Computed values

Within r2SCAN+rVV10, tetragonal NiSc2RuTe2 (I-42d) is found to have a ΔE_f of -0.9 eV/atom.

TlBiMoO5 (C2/m) was studied in r2SCAN, where its ΔE_f equals -1.7 eV/atom.